amorphous InGaZnO4, Ga atom (bonded to 4 O; 3.47 Å from the defect) at an O vacancy holding two H (charge 0; as two H on metals; the missing O was bonded to 3 In and 1 Ga; nearest metals Ga at 1.7 Å, In at 2.1 Å, In at 2.3 Å, In at 2.6 Å and Zn at 3.4 Å); LAK on r2SCAN geometries (remark: such values missed their lab check; a learned potential made the glass); ⁷¹Ga NMR quadrupolar coupling parameter C_Q 25.8 MHz